{"formula": "TaWMo2S8", "sg": "P3m1", "case": "+1% biaxial strain in the (0001) plane", "xc": "HSE06+D3(BJ)", "electronic DOS in a window of about ±0.4 eV centered on the Fermi energy [states/eV per atom]": 0.149, "strain-induced change in total energy [meV per atom]": 3.407, "average in-plane stress (tensile positive) [GPa]": 3.163}
{"formula": "SrMgPdGe2", "sg": "I-4m2", "xc": "DFT-PBEsol", "average volume per atom [Å³ per atom]": 20}
{"formula": "Sn2S3Se", "sg": "Ima2", "case": "(001) plane strained biaxially by -3%", "xc": "DFT-PBEsol", "strain-induced change in total energy [meV per atom]": 12.18, "average in-plane stress (tensile positive) [GPa]": -2.801}
{"formula": "WO3", "sg": "Pm-3m", "xc": "CHGNet 0.3.0 (machine-learned potential)", "lowest optical-branch frequency at the BZ center (negative for an imaginary mode) [1/cm]": -157.7}
{"formula": "AuCuAl2Te4", "sg": "I-42m", "xc": "DFT-PBEsol", "formation energy from the elements [eV per atom]": -0.2}
{"formula": "La3NiAl5", "sg": "P-62m", "xc": "DFT-r2SCAN", "formation energy from the elements [eV per atom]": -0.5}
{"formula": "K2ScH5", "sg": "P4/mmm", "case": "at the lattice parameters of K2AlH5", "xc": "DFT-PBEsol", "remark": "without LO-TO splitting", "highest Γ-point phonon frequency [1/cm]": 2116}
{"formula": "Sc2GaAl2N5", "sg": "R3m", "case": "at the lattice parameters of Sc2InAl2N5", "xc": "HISS", "calculated band gap Eg [eV]": 2.4}